Computed values

- gaseous Zn(OH)(hfac), name: (hexafluoroacetylacetonato)(hydroxo)zinc: binary-encounter-Bethe (BEB) theory on G0W0 levels//ωB97X-D3(BJ) (remark: not checked against measurements) Maxwellian electron-impact ionization rate coefficient at T_e = 2 eV 1.8e-16 m³/s, Maxwellian electron-impact ionization rate coefficient at T_e = 3 eV 1.8e-15 m³/s, Maxwellian electron-impact ionization rate coefficient at T_e = 5 eV 1.5e-14 m³/s, Maxwellian electron-impact ionization rate coefficient at T_e = 10 eV 1e-13 m³/s
- α-cristobalite SiO2(101) with 4.9 single silanols per nm², reaction O-AlMe(OiPr)* + H2O2 → O-Al(OMe)(OiPr)* + H2O (oxidant's insertion; following O-H* + AlMe2(OiPr) → O-AlMe(OiPr)* + CH4; the grafted Al is bonded to one O and one OH of the surface), 1.63 nm² cell: HSE06-D3(BJ)//r2SCAN+rVV10 (remark: not checked against measurements) activation energy from the adsorbed state 1.62 eV, E(TS) − E(separated reactants) 0.81 eV, reverse barrier from an intermediate 5.10 eV
- clean Ir(111) surface, gain peak (mostly the C-C stretch of CH3 bonded to C) in the infrared difference spectrum (after less before, reacting groups only, field normal to the surface, 20 cm-1 line width) of the step Pt(MeCp)Me3 → Pt(MeCp)Me2* + Me*, lateral cell size 1.0 nm²: r2SCAN+rVV10 (remark: not checked against measurements; other bonds also changed, which the equation doesn't show; the product may have lower forms) integrated absorption intensity A gained per cell, as for one IR line of equal height 6.6 km/mol
- H/Si(111) at a coverage of one H on every top-layer Si atom, etch step (*Si)3SiH + Br(g) → (*Si)3Si• + HBr(g) (Br• taking H), periodic slab with a lateral area of 1.15 nm²: HSE06-D3(BJ)//r2SCAN+rVV10 with a ωB97M-V cluster correction (remark: not checked against measurements; the product is barely a minimum; without the halogen atom's spin-orbit coupling) reaction energy before product desorption (relative to isolated reactants) -0.46 eV
- GaN, Zn_{Ga}-As_{N} pair, charge 0, spin 1/2, about Cs symmetry, nucleus: Ga with 3 N at 1.92 to 1.94 Å and 1 As at 2.28 Å, 2.28 Å from the atom with the most spin, mean of 2 alike: PBEsol on HSE06 geometries (remark: the isotropic part lacks core polarization) A_iso(⁶⁹Ga) -26.3 MHz, Ga-69 dipolar hyperfine constant A_dip (A∥ = A_iso + 2A_dip) 3.55 MHz
- InGaZnO₄ (P2/m), W_{Ga} center, Ga and Zn ordered in rows, charge +2, spin 1/2, about Cs symmetry, nucleus: Zn with 4 O at 1.92 to 2.06 Å, 3.3 Å from the atom with the most spin, mean of 2 alike: HSE06 (remark: sensitive to the k-mesh) ⁶⁷Zn electric quadrupole coupling e²qQ/h 14.3 MHz, η_EFG 0.62, integrated spin magnetization in the atom's Voronoi volume 0.001 electrons
- third transition state in the aqueous cleavage of the Si-N bond of Si(OSiH3)2(NH2)-NHSiH3 (a cluster model of silicon oxynitride) by HO2⁻ (keeping its O-O bond), 3 further explicit waters, etchant at 1 mol/L, associative path; at this point: Si-N breaks: ωB97M-V/SMD//B3LYP-D4 Wiberg bond order between the central Si and the leaving N 0.16, IAO partial charge of the central Si 1.82 e, IAO charge on the leaving N -1.02 e
- InP, N_{P}-Be_{In} pair, lowest-energy structure taken separately for each charge: DD-r2SCAN (remark: the pair may not be bound) relaxation volume (charge state -1, electron reservoir at the VBM) -49.8 Å3, relaxation volume of the defect with charge -1, electron chemical potential at the CBM -63.9 Å3, linear strain dependence of the formation energy under in-plane biaxial tension on (001), defect charge -1, Fermi level pinned at the valence band edge 201 meV/%, rate of change of the formation energy with uniaxial-stress tensile strain along [110], q = -1, Fermi energy at the valence band edge, lowest value over orientations 88 meV/%, maximum strain derivative of the defect formation energy over orientations, uniaxial tension along [110], charge state -1, Fermi level at the VBM 111 meV/%
- amorphous In-Ga oxide (In:Ga = 3:1), In atom (with a share of the trapped electrons; neighbours O at 2.12, 2.15, 2.18, 2.22 and 2.61 Å; nearest metal Ga at 2.61 Å; 3.73 Å from the defect) at interstitial H (charge -1; as a hydroxyl; nearest metals Ga at 2.3 Å, In at 2.4 Å, Ga at 2.6 Å, In at 2.6 Å and In at 3.4 Å): r2SCAN ΔSCF (remark: not checked against measurements; a learned potential made the glass; it may ionize in a larger cell; metals trap two of the electrons, and in HSE06 such forms are almost never as stable as charge +1; without the cell's charged background, about 0.2 eV higher per unit of positive charge) ΔE_B(In 3d) with respect to the pristine-film In average -0.60 eV
- tetragonal SrTiO₃ (I4/mcm), Cd_{Ti} center, N↑ − N↓ equivalent to 1 μB at q = +1 and 0 μB at q = 0, higher-lying local minimum at q = 0: HSE06 (remark: depends on the cell's size; may include a distortion of the host itself; from an extrapolated curve; such barriers missed their lab check, and real ones can be far lower) nonradiative electron capture barrier in the Marcus approximation, charge state +1 before capture 0.37 eV, classical hole-capture energy barrier from the crossing of the configuration-coordinate curves, initial charge 0 0.14 eV, Marcus barrier for hole capture in charge state 0 0.15 eV
- near-interfacial V_O in an amorphous HfO₂/Al₂O₃ bilayer, both layers amorphous, 1.9 Å from interface 1 on the amorphous HfO₂ side: HSE06 (remark: one site in one model; the glass itself may hold the carrier; the defect moves or rebonds away from this site; a lower structure may be missing; this method missed its lab check) Fermi level above the amorphous HfO₂ VBM at which charge states +2 and -2 have equal formation energy 4.60 eV
- the reactant complex of the gas-phase abstraction Ir(Me-amd)(CO)2 + CH3 → Ir(CH3NC(CH3)NCH2)(CO)2 + CH4, doublet; Me-amd: N,N'-dimethylacetamidinate: PW6B95-D3(BJ)//ωB97X-D3(BJ) (remark: not checked against measurements) enthalpy relative to the separated reactants at 298 K -6.4 kJ mol⁻¹